At the GGA-PBEsol level, C3 Ge2 Si5 (space group R3m, #160) shows a formation enthalpy of 0.81 eV per atom. According to GGA-PBE, KBiNb2O6 (space group Amm2) (remark: doubtful: it includes the strain energy of another functional's geometry) has a formation enthalpy of -2.06 eV per atom. At the r²SCAN level, Ge1 H2 Mo1 O6 (space group R-3, #148) shows a formation enthalpy of -1.34 eV per atom. According to GGA-PBE, C2 Nb1 Ta1 (space group P-6, #174) (remark: doubtful: it includes the strain energy of another functional's geometry) has a formation enthalpy of -0.12 eV per atom. At the GGA-PBEsol level, Co3 Ge2 Hf3 Si1 (space group P-62m, #189) shows a formation enthalpy of -0.77 eV per atom. At the GGA-PBEsol level, Al1 Ga2 Sb3 (space group Cc, #9) shows a formation enthalpy of -0.13 eV per atom. At the r²SCAN level, Sc2Ge2Te5 (space group P-3m1) (remark: doubtful: it includes the strain energy of another functional's geometry) shows a formation enthalpy of -0.76 eV per atom. According to r²SCAN, S1 Se7 Zr4 (space group C2, #5) has a formation enthalpy of -1.27 eV per atom. At the GGA-PBEsol level, EuZn2PAs (space group P3m1) shows a formation enthalpy of -0.72 eV per atom. At the revPBE+D3 level, Al1 In1 N1 Sb1 (space group R3m, #160) (remark: doubtful: it includes the strain energy of another functional's geometry) shows a formation enthalpy of 0.02 eV per atom. At the GGA-PBEsol level, Al1 Ga1 N1 P1 (space group R3m, #160) shows a formation enthalpy of -0.53 eV per atom. According to LDA, CaPbTi2O6 (space group P4/mmm) (remark: doubtful: it includes the strain energy of another functional's geometry) has a formation enthalpy of -3.08 eV per atom.